* aqueous oxidation of Si(OSiH3)(OH)2-CH3 (low-k organosilicate cluster model) at its Si-C bond by HO2⁻, extra explicit H2O: 3, etchant: 1 mol/L, reaction type: multistep oxidation: ωB97M-V/C-PCM//B3LYP-D4 (remark: this method missed its lab check; probably too high, as this functional overestimates saddles with a long O-O bond) Gibbs free energy of activation ΔG‡ at 25 °C for the greatest climb from the reactants or any previously reached minimum 126.4 kJ/mol, decadic logarithm of the Eyring–Polanyi rate per bond in s⁻¹ at 25 °C with etchant at 1 mol dm⁻³ -9.3
* aqueous cleavage of the Ti-N bond of Ti(OOH)(OH)2-NHTi(OH)3 (a cluster model of titanium nitride in peroxide) by H3PO4, with 3 extra explicit water molecules and 1 M etchant, route where the new group first attaches to the metal: PBE0-D3(BJ)/SMD//B3LYP-D4 (remark: this method missed its lab check; the metal has fewer neighbors than in many solids, so may react far more easily than its film; the metal may hold too few waters; ωB97M-V's barriers on metals are below measured ones; forms with a further bridge, which can be much lower, were left out) Gibbs free energy of activation ΔG‡ at 25 °C for the greatest climb from the reactants or any previously reached minimum 34.3 kJ/mol, decadic logarithm of the Eyring–Polanyi rate per bond in s⁻¹ at 25 °C with etchant at 1 mol dm⁻³ 6.8
* aqueous-phase oxidation of Ge(SiH3)F2-SiH3 (a cluster representing SiGe) at the Ge-Si bond by the HO2⁻ ion, 3 further explicit waters, etchant at 1 mol/L, a third alternative to the lowest path found, multistep oxidation: r²SCAN-D4/SMD//B3LYP-D4 (remark: this method missed its lab check; rough, as a constrained structure stands in for a saddle; ωB97M-V's barriers for Ge and SiGe are far above those from measured etch rates) Gibbs free energy of activation ΔG‡ at 25 °C for the greatest climb from the reactants or any previously reached minimum 62.1 kJ/mol
* hafnium–oxygen bond rupture by H2O2 in water, with the oxygen–oxygen bond preserved, for the Hf(OSiH3)2(OH)–OSiH3 cluster representing hafnium silicate, with 3 more explicit water molecules and 1 mol dm⁻³ etchant, entering group attaches to the metal first, not the most favourable route found: ωB97M-V/SMD//B3LYP-D4 (remark: this method missed its lab check; the metal has fewer neighbors than in many solids, so may react far more easily than its film; the metal may hold too few waters; ωB97M-V's barriers on metals are below measured ones; forms with a further bridge, which can be much lower, were left out) Gibbs free energy of activation ΔG‡ at 25 °C for the greatest climb from the reactants or any previously reached minimum 57.0 kJ/mol
* H3PO4-induced splitting of the Si–N bond in a water-solvated silicon nitride cluster (SiF3-NHSi(OH)3), 3 additional explicit waters, etchant concentration 1 mol/L, associative mechanism, alternative to the lowest-energy path located: ωB97M-V/SMD//B3LYP-D4 (remark: this method missed its lab check; rough, as a constrained structure stands in for a saddle; the vibrations don't confirm a saddle; ωB97M-V's Si-N barriers are far below those from measured etch rates) Gibbs free energy of activation ΔG‡ at 25 °C for the greatest climb from the reactants or any previously reached minimum 46.6 kJ/mol
* the aqueous cleavage of the Si-O bond of Si(CH=CH2)(CH3)2-OSiH3 (a cluster model of a silylated oxide or low-k film) by H3PO4, 3 further explicit waters, etchant at 1 mol/L, direct path with no adduct: r²SCAN-D4/SMD//B3LYP-D4 (remark: this method missed its lab check) Gibbs free energy of activation ΔG‡ at 25 °C for the greatest climb from the reactants or any previously reached minimum 95.6 kJ/mol, decadic logarithm of the Eyring–Polanyi rate per bond in s⁻¹ at 25 °C with etchant at 1 mol dm⁻³ -3.9
* hydrated HF2⁻ cleaving the Ge-Ge bond of Ge(OGeH3)3-GeH3, a cluster model of Ge under its native oxide, 1 M etchant, 3 more waters treated explicitly, associative channel: LC-ωPBE-D3(BJ)/SMD//B3LYP-D4 (remark: this method missed its lab check; rough, as its top isn't a saddle; ωB97M-V's barriers for Ge and SiGe are far above those from measured etch rates) Gibbs free energy of activation ΔG‡ at 25 °C for the greatest climb from the reactants or any previously reached minimum 160.5 kJ/mol, decadic logarithm of the Eyring–Polanyi rate per bond in s⁻¹ at 25 °C with etchant at 1 mol dm⁻³ -15.3
* hydrolysis of the Ge–Si bond in the SiGe cluster model Ge(SiH3)(OH)2-SiH3 by H2O in aqueous solution, adduct-free direct route in pure H₂O, 2 explicit waters in addition to the reactants: ωB97M-V/SMD//B3LYP-D4 (remark: this method missed its lab check; ωB97M-V's barriers for Ge and SiGe are far above those from measured etch rates) Gibbs free energy of activation ΔG‡ at 25 °C for the greatest climb from the reactants or any previously reached minimum 163.8 kJ/mol, log10 of the pseudo-first-order Eyring rate constant per bond in s⁻¹ at 25 °C in pure water -15.9
* aqueous cleavage of the Si-N bond of Si(SiH3)3-NHSiH3 (a cluster model of silicon-rich nitride) by HF with H3O⁺, 1 M pre-complexed etchant, +3 explicit H2O, associative route: LC-ωPBE-D3(BJ)/SMD//B3LYP-D4 (remark: this method missed its lab check; ωB97M-V's Si-N barriers are far below those from measured etch rates) Gibbs free energy of activation ΔG‡ at 25 °C for the greatest climb from the reactants or any previously reached minimum 13.4 kJ/mol, base-10 logarithm of the per-bond Eyring rate in s⁻¹ at 25 °C and a pre-associated etchant concentration of 1 mol L⁻¹ 10.4
* aqueous cleavage of the Zn-O bond of Zn(OH)(H2O)2-OSn(OH)3 (a cluster model of an oxide of In, Ga, Zn or Sn, such as IGZO or ITO) by water, hydrolytic cleavage in neat water with 3 additional explicit waters: ωB97M-V/C-PCM//B3LYP-D4 (remark: this method missed its lab check; the metal has fewer neighbors than in many solids, so may react far more easily than its film; the metal may hold too few waters; ωB97M-V's barriers on metals are below measured ones; forms with a further bridge, which can be much lower, were left out) Gibbs free energy of activation ΔG‡ at 25 °C for the greatest climb from the reactants or any previously reached minimum 39.4 kJ/mol, log10 of the pseudo-first-order Eyring rate constant per bond in s⁻¹ at 25 °C in pure water 5.9
* the aqueous cleavage of the Cd-Se bond of Cd(OH)(H2O)2-SeH (a cluster model of CdSe) by H3PO4, 3 further explicit waters, etchant at 1 mol/L, direct path with no adduct: ωB97M-V/SMD//B3LYP-D4 (remark: this method missed its lab check; the metal has fewer neighbors than in many solids, so may react far more easily than its film; the metal may hold too few waters; ωB97M-V's barriers on metals are below measured ones) maximum Gibbs energy rise from the reactants or any on- or off-path minimum to a later transition state at 25 °C 43.5 kJ/mol, decadic logarithm of the Eyring–Polanyi rate per bond in s⁻¹ at 25 °C with etchant at 1 mol dm⁻³ 5.2
* the aqueous cleavage of the Si-N bond of SiF3-N(CH3)SiH3 (a cluster model of SiCN) by OH⁻, 3 further explicit waters, etchant at 1 mol/L, an alternative to the lowest path found, associative path: DLPNO-CCSD(T)/CBS//B3LYP-D4 plus ωB97M-V/SMD solvation (remark: this method missed its lab check; ωB97M-V's Si-N barriers are far below those from measured etch rates) Gibbs free energy of activation ΔG‡ at 25 °C for the greatest climb from the reactants or any previously reached minimum 53.7 kJ/mol
* Si-Si bond of SiH2-Si on an edge of an H-terminated ten-atom silicon cluster (a (100) surface model), oxidized by H2O2 in the presence of HCl in water, 3 additional explicit water molecules, 1 M preassociated etchant, single-step oxidation: ωB97M-V/SMD//B3LYP-D4 (remark: this method missed its lab check) Gibbs free energy of activation ΔG‡ at 25 °C for the greatest climb from the reactants or any previously reached minimum 130.4 kJ/mol, base-10 logarithm of the per-bond Eyring rate in s⁻¹ at 25 °C and a pre-associated etchant concentration of 1 mol L⁻¹ -10.0
* aqueous cleavage of the As-O bond of As(OH)2-OAs(OH)2 (a cluster model of the native oxide of a III-V compound of As) by OH⁻, 1 M etchant, 3 more waters treated explicitly, associative channel: PBE0-D3(BJ)/SMD//B3LYP-D4 (remark: this method missed its lab check) Gibbs free energy of activation ΔG‡ at 25 °C for the greatest climb from the reactants or any previously reached minimum 50.9 kJ/mol, decadic logarithm of the Eyring–Polanyi rate per bond in s⁻¹ at 25 °C with etchant at 1 mol dm⁻³ 3.9
* Ge–Ge scission by F⁻ in aqueous media (germanium modeled as the Ge(GeH3)(OH)2–GeH3 cluster), 1 M etchant, 2 more waters treated explicitly, associative channel: ωB97M-V/C-PCM//B3LYP-D4 (remark: this method missed its lab check; ωB97M-V's barriers for Ge and SiGe are far above those from measured etch rates) Gibbs free energy of activation ΔG‡ at 25 °C for the greatest climb from the reactants or any previously reached minimum 89.3 kJ/mol, decadic logarithm of the Eyring–Polanyi rate per bond in s⁻¹ at 25 °C with etchant at 1 mol dm⁻³ -2.8
* the aqueous cleavage of the Si-N bond of Si(NH2)2-NH in the ring Si(NH2)2NH(SiH2NH)3 (a cluster model of silicon nitride) by HF with H3O⁺, 3 further explicit waters, etchant at 1 mol/L, its parts already together, an alternative to the lowest path found, associative path: LC-ωPBE-D3(BJ)/SMD//B3LYP-D4 (remark: this method missed its lab check; the vibrations don't confirm a saddle; ωB97M-V's Si-N barriers are far below those from measured etch rates) Gibbs free energy of activation ΔG‡ at 25 °C for the greatest climb from the reactants or any previously reached minimum 60.0 kJ/mol
* Si–N scission reaction between F⁻ and a water-solvated silicon nitride cluster (Si(NH2)2(OH)-NHSiH3), with 1 more explicit water and 1 M etchant, adduct-forming associative path: DLPNO-CCSD(T)/CBS//B3LYP-D4 plus ωB97M-V/SMD solvation (remark: this method missed its lab check; with so few waters the barrier may be far off; ωB97M-V's Si-N barriers are far below those from measured etch rates) Gibbs free energy of activation ΔG‡ at 25 °C for the greatest climb from the reactants or any previously reached minimum 47.3 kJ/mol, decadic logarithm of the Eyring–Polanyi rate per bond in s⁻¹ at 25 °C with etchant at 1 mol dm⁻³ 4.5
* HF-mediated Ge–Si bond scission in the SiGe model cluster GeH2(SiH3)-SiH3 in water, no added explicit water, 1 mol L⁻¹ etchant, direct reaction path bypassing any adduct: DLPNO-CCSD(T)/CBS//B3LYP-D4 plus ωB97M-V/SMD solvation (remark: this method missed its lab check; ωB97M-V's barriers for Ge and SiGe are far above those from measured etch rates) Gibbs free energy of activation ΔG‡ at 25 °C for the greatest climb from the reactants or any previously reached minimum 210.1 kJ/mol, decadic logarithm of the Eyring–Polanyi rate per bond in s⁻¹ at 25 °C with etchant at 1 mol dm⁻³ -24.0
* scission of the hafnium–oxygen bond of Hf(OH)3-OAl(OH)2(H2O), a cluster model of doped or mixed HfO2, by H3PO4 in water, with 3 extra explicit water molecules and 1 M etchant, route where the new group first attaches to the metal: r²SCAN-D4/SMD//B3LYP-D4 (remark: this method missed its lab check; the metal has fewer neighbors than in many solids, so may react far more easily than its film; the metal may hold too few waters; ωB97M-V's barriers on metals are below measured ones; forms with a further bridge, which can be much lower, were left out) Gibbs free energy of activation ΔG‡ at 25 °C for the greatest climb from the reactants or any previously reached minimum 34.4 kJ/mol, decadic logarithm of the Eyring–Polanyi rate per bond in s⁻¹ at 25 °C with etchant at 1 mol dm⁻³ 6.8
* HBr-mediated Al–O bond scission in the Al2O3 model cluster Al(OH)2(H2O)-OAl(OH)2(H2O) in water, 3 additional H2O treated explicitly, pre-associated etchant at 1 mol dm⁻³, initial addition of the new group to the metal as an alternative to the lowest route found: ωB97M-V/SMD//B3LYP-D4 (remark: this method missed its lab check; the vibrations don't confirm a saddle; the metal has fewer neighbors than in many solids, so may react far more easily than its film; the metal may hold too few waters; ωB97M-V's barriers on metals are below measured ones; forms with a further bridge, which can be much lower, were left out) Gibbs free energy of activation ΔG‡ at 25 °C for the greatest climb from the reactants or any previously reached minimum 65.3 kJ/mol
* hydrolysis of the Ge-Ge bond in GeH2(GeH3)-GeH3 (a cluster model of germanium) in aqueous solution, adduct-free direct route in pure H₂O, 4 explicit waters in addition to the reactants: ωB97M-V/C-PCM//B3LYP-D4 (remark: this method missed its lab check; ωB97M-V's barriers for Ge and SiGe are far above those from measured etch rates) Gibbs free energy of activation ΔG‡ at 25 °C for the greatest climb from the reactants or any previously reached minimum 187.5 kJ/mol, log10 of the pseudo-first-order Eyring rate constant per bond in s⁻¹ at 25 °C in pure water -20.1
* F⁻-induced Si-O bond rupture with NH4⁺ present in the Si(OSiH3)(OH)F-OSiH3 cluster model of SiO2 in aqueous media, associative alternative to the most favorable pathway found, 1 M etchant as a preformed complex, 3 added explicit waters: PBE0-D3(BJ)/SMD//B3LYP-D4 (remark: this method missed its lab check) Gibbs free energy of activation ΔG‡ at 25 °C for the greatest climb from the reactants or any previously reached minimum 67.0 kJ/mol
* hydrolytic Si–N scission mediated by aqueous H3PO4 in a Si(NH2)3-NH2 cluster representing silicon nitride, 3 additional explicit waters, etchant concentration 1 mol/L, associative mechanism, alternative to the lowest-energy path located: DLPNO-CCSD(T)/CBS//B3LYP-D4 plus ωB97M-V/SMD solvation (remark: this method missed its lab check; ωB97M-V's Si-N barriers are far below those from measured etch rates) Gibbs free energy of activation ΔG‡ at 25 °C for the greatest climb from the reactants or any previously reached minimum 45.2 kJ/mol